Formula	Space group	System	Method	Remark	Result
amorphous InGaZnO4 of low density (4.75 g/cm³)	-	O atom (of those within 4 Å) whose 1s level changes most at an O vacancy (charge 0)	LAK with a full core hole on r²SCAN geometries	such values missed their lab check; a learned potential made the glass; some sites aren't minima in HSE06; some sites include a lasting rearrangement of the glass	O K-edge onset shift relative to the same atom without the defect, averaged over the 5 sites bonded to 2 In and 1 Ga -0.31 eV; O K-edge onset shift relative to the same atom without the defect, averaged over the 5 sites bonded to 2 In and 1 Zn -0.39 eV; shift of the O K-edge absorption onset relative to the same atom without the defect, mean over the 6 sites bonded to 1 In, 1 Ga and 1 Zn -0.56 eV; ⟨ΔE$_{centroid}$⟩ (O K-edge XAS, same atom with defect minus without, mean over 32 sites) -0.02 eV; shift in the centre of gravity of the O K-edge absorption with respect to the same atom in the absence of the defect, minimum across 32 sites -0.37 eV; defect-induced shift of the O K-edge XAS centroid for the same atom (highest of 32 sites) 0.39 eV
hydroxylated α-Al$_2$O$_3$ (0001) facet with bridge-bonded OH at a surface concentration of 15.3/nm²	-	C atom (in C5HF6O2, which has no bond to the surface; bonded to 3 F and C; one of 2 alike) of reacted hexafluoroacetylacetone (enol) (split into C5HF6O2 (with no bond to the surface) and H (on O)), adsorbate coverage of 0.73 per nm²	PBEsol ΔSCF on r²SCAN+rVV10 geometries	not checked against measurements; other products may be lower	ΔBE(C 1s) relative to the C bonded to 3 F and C in gaseous hfacH, average of 2 such atoms -2.42 eV
H-occupied O vacancy in amorphous In-Ta oxide with In:Ta = 5:1	-	sample size 6 (sites that can act as electron traps), Fermi level at E$_C$	HISS	a learned potential made the glass; not checked against measurements; single trapped electrons weren't searched, and may be lower in hybrids	fraction of sites with stable charge state +1 100 %
aqueous cleavage of the Si-O bond of SiF-O at a corner of the prism Si6O9, on the edge between its two triangles, whose other corners bear H (a cluster model of SiO2) by HF with H3O⁺	-	3 additional explicit water molecules, 1 M preassociated etchant, associative pathway	ωB97M-V/SMD//B3LYP-D4	this method missed its lab check	ΔG of the reactant complex vs. separated reactants (25 °C) 39.8 kJ mol⁻¹; G(TS1) − G(separated reactants) for Si–F bond formation with H transfer at 25 °C 58.1 kJ mol⁻¹; free energy of the adduct intermediate relative to the isolated reactants at 25 °C 49.2 kJ mol⁻¹; G(TS2) − G(separated reactants) for Si–O bond breaking with H transfer at 25 °C 63.3 kJ mol⁻¹; ΔG$_{PC}$ relative to isolated reactants (T = 25 °C) 19.8 kJ mol⁻¹
amorphous phase of In-Ga-Zn-O with 1:2:1 cation stoichiometry	-	Zn atom (bonded to 5 O; 3.98 Å from the defect) at interstitial H (charge -1; as H on metal; nearest metals Ga at 1.6 Å, Zn at 2.1 Å, In at 2.8 Å, Zn at 3.0 Å and Zn at 3.2 Å)	LAK on r²SCAN geometries	such values missed their lab check; a learned potential made the glass; usually not the lowest form at this charge	electric quadrupole interaction constant C_Q(⁶⁷Zn) -25.0 MHz
amorphous phase of In-Ga-Zn-O with 2:1:1 cation stoichiometry	-	O atom (neighbours Ga at 1.85 Å (which has 4 O), Zn at 1.91 Å (4 O), In at 2.23 Å (5 O), In at 2.24 Å (6 O); 3.13 Å from the defect) at an O vacancy (charge +2; the missing O was bonded to 1 In and 2 Ga; nearest metals Ga at 1.7 Å, Ga at 2.2 Å, In at 2.3 Å, Zn at 3.1 Å and In at 3.3 Å)	HSE06 ΔSCF on r²SCAN geometries	not checked against measurements; a learned potential made the glass; includes a lasting rearrangement of the glass; without the cell's charged background, about 0.2 eV higher per unit of positive charge	ΔE$_B$(O 1s) with respect to the pristine-film O average 0.91 eV
gaseous TaCl4(NMe2)	-	name: tetrachloro(dimethylamido)tantalum	G0W0@ωB97X-D3(BJ)//ωB97X-D3(BJ)	not checked against measurements	negative of the energy of occupied level 7 relative to vacuum, counted from the highest, degenerate levels grouped 13.2 eV; negative of the energy of occupied level 8 relative to vacuum, counted from the highest, degenerate levels grouped 13.7 eV; negative of the energy of occupied level 9 relative to vacuum, counted from the highest, degenerate levels grouped 14.2 eV; negative of the energy of occupied level 10 relative to vacuum, counted from the highest, degenerate levels grouped 14.5 eV; negative of the energy of occupied level 11 relative to vacuum, counted from the highest, degenerate levels grouped 15.1 eV; negative of the energy of occupied level 12 relative to vacuum, counted from the highest, degenerate levels grouped 16.5 eV
reaction Ir(C2H4)2(Cp)* → Ir(cyclo[CCHCHCHCH])(C2H4)2* + H* on Ir(111) precovered with 3.7 NH per nm²	-	slab area 1.61 × 10⁻¹⁴ cm² per cell	optB88-vdW//rev-vdW-DF2	the same calculation in rev-vdW-DF2 missed its lab check on clean surfaces' barriers; the layer has a lower arrangement that the search missed; the layer rearranges into a lower form than its reference; the search may have missed a lower arrangement of the layer	activation barrier relative to the adsorbed reactant 0.47 eV
otherwise H-covered 3C-SiC(001)-2×1	-	reaction SiCl3CH3(g) → SiCl2CH3* + Cl* (dissociative adsorption) at the two atoms of one dimer (bare Si and bare Si), 1.52 nm² cell	transition-state theory on r²SCAN+rVV10	this method missed its lab check on barriers	decadic logarithm of the rate per available site in 1/s, from the gas phase over the barrier, at 1 Torr and 1100 °C 1.8; decadic logarithm of the rate per available site in 1/s, from the gas phase over the barrier, at 1 Torr and 1350 °C 1.8; decadic logarithm of the rate per available site in 1/s, from the gas phase over the barrier, at 1 Torr and 1600 °C 1.7; log10 k (s⁻¹) for barrier crossing from the adsorbed state, 1100 °C 11.3; log10 k (s⁻¹) for barrier crossing from the adsorbed state, 1350 °C 11.4; log10 k (s⁻¹) for barrier crossing from the adsorbed state, 1600 °C 11.4
the reaction SiH4* → SiH3* + H* on Si-terminated NbSi2(10-12) precovered with 13.7 Si per nm²	-	1.53 nm² cell	rev-vdW-DF2	this method missed its lab check on clean surfaces' barriers; the layer has a lower arrangement that the search missed	activation barrier relative to the adsorbed reactant 0.61 eV; E$_{TS}$ − E(separately adsorbed products) 1.42 eV; transition-state energy relative to the gas-phase reactant 0.32 eV
rhodium replacing one tantalum atom 3.7 Å below the nitrogen-terminated (10-11) face of ε-phase TaN	-	-	r²SCAN+rVV10 on rescaled rev-vdW-DF2 geometries	the same calculation in rev-vdW-DF2 missed its lab check on pure metals; metastable, as a structure with a displaced host atom lies lower	formation energy of substitutional Rh on the Ta site (referenced to the elemental solids) 4.53 eV
vacant Ge site near the interface between a SiO$_2$ layer and the underlying Si$_{0.75}$Ge$_{0.25}$(001) held at the in-plane lattice constant of Si	-	2.1 Å deep in Si$_{0.75}$Ge$_{0.25}$ from interface 1, site coordinated by 1 Ge and 3 Si	HSE06	one site in one model; the defect moves or rebonds away from this site; its rebonding leaves an atom further out short of a bond	highest Hirshfeld atomic spin density, on Si, q = -1 0.56 μ_B
cubic copper	Fm-3m	Ni_Cu + N_i defect complex, supercell of 108 sites, pair distance 4.04 Å, 1 shared host neighbour, N with 6 neighbouring Cu	r2SCAN	-	closest N-Cu contact 1.91 Å
magnesium oxide	-	zirconium-on-magnesium substitution, +1 charge state with 1 unpaired e⁻	r²SCAN + T-matrix	not checked against measurements; the defect's scattering is probably a little low; a charged defect's resonance can depend on the cell's size; leaves out scattering by the defect's spin or reorientation	ν$_{res}$, lowest resonant scattering frequency of phonons, sharp or broad, from phase shifts 5.2 THz
α-cristobalite SiO$_2$(101) surface with 4.9 single silanol groups per nm²	-	band of the Si-O stretch of OH bonded to Si (mixed with the motion of the slab's own bonds; bend of OH bonded to Si; the higher in wavenumber of 2 such; 5 modes per cell) at the reacting site before the step Sn-O-H* + HfCl4 → Sn-O-HfCl3* + HCl (earlier: SnCl4 binds at O-H and loses Cl as HCl, then H2O replaces the grafted group's Cl with OH, releasing HCl (three times)), computational cell 1.6 nm² in area	PBEsol	not checked against measurements	absolute IR intensity A per cell (E-field perpendicular to the surface) 190 km/mol
unpassivated monoclinic HfO$_2$(-111) surface	-	reaction Hf(NEtMe)4 → Hf(NEtMe)3* + NEtMe* (dissociative adsorption), slab model with a 1.31 nm² lateral cell	HSE06-D3(BJ)//r²SCAN+rVV10	r2SCAN+rVV10 missed its lab check on barriers; a higher saddle may lie on the way; a lower path may exist; crowded by its periodic images; the saddle covers only a later part of the step; the saddle covers only part of the step	activation energy of the reverse reaction 0.61 eV
bare Ru(0001)	-	band of the Si-Cl stretch of Cl bonded to Si (mixed with the symmetric Ru-Si stretch of Si bonded to Cl and three Ru; one mode per cell) at the reacting site before the step SiH2Cl* → SiH2* + Cl* (earlier: SiH2Cl2 dissociates at its bond to Cl), 1.0 nm² cell	r²SCAN+rVV10	not checked against measurements; two H had left the Si atom beforehand, which the equation doesn't show	absolute IR intensity A per cell (E-field perpendicular to the surface) 81 km/mol
GaF3(01-12) at its fivefold site	-	ligand transfer F* + BCl3 → Cl* + BFCl2, which hands Cl to a top Ga atom (originally bonded to 5 F), 2.01 nm² cell	RPBE//r²SCAN+rVV10	not checked against measurements; the ligand ends on another atom	ΔE$_{rxn}$ from the most strongly bound state found to the separated products 0.03 eV
monoclinic ZrO2	P21/c	Pt on Zr's site, charge -3, spin 1/2, about C1 symmetry, nucleus: Zr with 7 O at 2.08 to 2.31 Å and 1 Pt at 2.79 Å, 2.79 Å from the atom with the most spin	PBEsol on HSE06 geometries	hardly checked against measurements for such a metal; this charge is never the stable one; the isotropic part is numerically unsure by about 3 MHz; the isotropic part lacks core polarization	isotropic component of the ⁹¹Zr hyperfine tensor 1.11 MHz
P substituting for C close to the interface between SiO$_2$ and 4H-SiC(11-20)	-	2.1 Å deep in the 4H-SiC, measured from interface 1	r2SCAN	one site in one model; shallow levels aren't counted	thermodynamically stable charge state with E$_F$ at the 4H-SiC valence band maximum 1 e; lowest-formation-energy charge state at the 4H-SiC conduction band minimum -1 e
Zr-O cleavage by aqueous acetic acid in a Zr(OH)$_3$-OZr(OH)$_3$ cluster representing ZrO$_2$	-	explicit solvation by 3 extra H2O, etchant conc. 1 M, alternate mechanism to the lowest found, via initial addition of the new ligand to the metal	LC-ωPBE-D3(BJ)/SMD//B3LYP-D4	this method missed its lab check; the metal has fewer neighbors than in many solids, so may react far more easily than its film; the metal may hold too few waters; ωB97M-V's barriers on metals are below measured ones; forms with a further bridge, which can be much lower, were left out	largest free energy barrier at 25 °C measured from the reactants or any preceding minimum 48.4 kJ mol⁻¹
gallium nitride	-	tungsten-on-gallium substitution, q = +1, 2 unpaired spins	PBEsol	from a small supercell, whose images affect the defect strongly	W–N distance to the 3 nearest N neighbors 1.97 Å; stretching force constant between tungsten and each of its 3 nearest nitrogen atoms 14.2 eV/Å²; separation between tungsten and its 4th closest neighboring nitrogen atom 2.03 Å; W–N stretching force constant for the 4th nearest N atom 11.8 eV/Å²
SiF$_3$CH$_3$ on the Si-terminated ZrSi$_2$(021) surface (axes c < a < b)	-	-	detailed balance with unit sticking on r²SCAN+rVV10//rev-vdW-DF2	the same calculation in rev-vdW-DF2 missed its lab check on binding energies	log10 of the desorption rate constant in s⁻¹ at 200 °C 12.6; log10 of the desorption rate constant in s⁻¹ at 300 °C 13.0; log10 of the desorption rate constant in s⁻¹ at 400 °C 13.2
O interstitial near the amorphous HfO$_2$/amorphous InGaZn$_4$O$_7$ interface	-	4.0 Å from interface 2 in a-InGaZn$_4$O$_7$, bonded to 1 O for q = +2 and to 4 Zn for q = -2	HSE06	one site in one model; this method missed its lab check	isotropic 17O hyperfine splitting constant of the atom bearing the most spin density, in the -1 charge state -43.8 MHz
a-In-Zn-O (cation ratio In:Zn = 1:5)	-	O atom (of a hydroxyl; neighbours Zn at 2.03 Å (which has 4 O), In at 2.24 Å (6 O), In at 2.26 Å (5 O); H at 1.011 Å; 1.01 Å from the defect) at interstitial H (charge +1; as a hydroxyl; nearest metals Zn at 2.3 Å, Zn at 2.4 Å, In at 2.5 Å, In at 2.7 Å and Zn at 2.9 Å), 1 eV broadening applied, energy calibrant: measured ZnO peak	r²SCAN with half a core hole	such values missed their lab check; a learned potential made the glass	O K-edge onset energy (σ = 0.25 Mb) 532.80 eV; centre of gravity of the oxygen K-edge X-ray absorption spectrum over 528–548 eV 540.08 eV; position of the 1st of 2 absorption peaks at the O K edge 534.5 eV; absorption peak position E$_{peak}$ at the O K edge (peak 2 of 2) 540.2 eV
pristine β-Si$_3$N$_4$(0001)	-	surface N atom (bonded to H and 2 Si; 0.3 Å below the adsorbate-free surface's top heavy atom) beside reacted C2H6 (split into C2H5 (on Si) and H (on N)), adsorbate coverage of 0.67 per nm²	r²SCAN ΔSCF on r²SCAN+rVV10 geometries	its lab check passed, but had no case like this; the surface is metastable, as it has a lower form; other products may be lower	binding energy E$_b$ of the nitrogen 1s level with respect to the vacuum level of the surface without adsorbates (calibrated to one measured line) 404.23 eV; N 1s BE shift from the substrate signal 1.59 eV; N 1s CLS in the initial-state approximation, relative to the substrate peak 1.26 eV; screening component of the substrate-referenced nitrogen 1s binding-energy shift 0.33 eV
gallium phosphide	-	pair made of the gallium vacancy and a tellurium-on-phosphorus substitution, charge +1, spin 3/2, about C3v symmetry, nucleus: P with 4 Ga at 2.36 Å, 3.79 Å from the atom with the most spin, mean of 6 alike	DD-PBE0 on HSE06 geometries	the ground state is unsure; the isotropic part lacks core polarization	³¹P isotropic hyperfine interaction a$_{iso}$ 9.03 MHz; dipolar ³¹P hyperfine coupling T (A∥ = A$_{iso}$ + 2T) 6.63 MHz
cubic gallium antimonide	F-43m	Sb PKA, 144-atom simulation box at 0 K, one trajectory at recoil energy 13.1 eV, 4 bonded Ga neighbours, knock-on along [1 0.08 0.09] at 55° to the direction towards one of them, Ga atom 4.8 Å forward along the recoil axis and 1.6 Å off it	r²SCAN molecular dynamics	-	excess potential energy over the defect-free crystal at t = 7.68 fs 0.55 eV; excess potential energy over the defect-free crystal at t = 10.2 fs 0.93 eV; excess potential energy over the defect-free crystal at t = 15.38 fs 1.88 eV; excess potential energy over the defect-free crystal at t = 23.63 fs 3.34 eV; excess potential energy over the defect-free crystal at t = 35.83 fs 4.50 eV; excess potential energy over the defect-free crystal at t = 53.03 fs 5.54 eV
bare Ge(100), with buckled dimers (p(2×2))	-	surface Ge atom (bonded to 4 Ge, and to Al of the adsorbate; 1.8 Å below the adsorbate-free surface's top heavy atom) beside the adsorbed product of the step AlMe2(OiPr) → AlMe(OiPr)* + Me*, coverage 0.78 per nm²	HSE06 ΔSCF on r²SCAN+rVV10 geometries	its lab check passed, but had no case like this; a 3p hole stands in for the 3d one; the product may have lower forms	binding energy E$_b$ of the germanium 3d5/2 level with respect to the vacuum level of the surface without adsorbates (calibrated to one measured line) 33.76 eV; Ge 3d5/2 BE shift from the substrate signal -0.07 eV
Ta_S in free-standing monolayer 2H-WS$_2$	-	-	HSE06	such sites, shapes and spins missed their lab check	shortest Ta–W bond length, charge state -1 2.62 Å; Q$_B$(Ta) at q = -1 0.84 e
a-In-Zn-O (cation ratio In:Zn = 1:1)	-	O atom (of a hydroxyl; neighbours In at 2.26 Å (which has 5 O), In at 2.27 Å (6 O), In at 2.37 Å (6 O); H at 0.978 Å; 0.98 Å from the defect) at interstitial H (charge +1; as a hydroxyl; nearest metals In at 2.6 Å, In at 2.7 Å, In at 2.7 Å, In at 2.8 Å and In at 2.9 Å)	HSE06 on r²SCAN geometries	such values missed their lab check; a learned potential made the glass	NQCC C_Q for ¹⁷O -5.41 MHz; electric-field-gradient (EFG) asymmetry η 0.45
bcc tantalum	-	pair made of a lattice vacancy and substitutional vanadium, at the energy minimum of the migration path	r2SCAN	-	m$_{loc}$ (solute) 1.4 μ_B; defect-induced change in total magnetic moment 1.5 μ_B